Benchmark for Cu2Se (R-3m)

Lattice constant c. In the lab it is 20.449 Å (α, hexagonal axes, structure disputed). Calculations give 8.097 Å with DFT-PBEsol.

Lattice constant a. Experiment gives 4.123 Å (α, hexagonal axes, structure disputed). Calculations give 7.156 Å with DFT-PBEsol.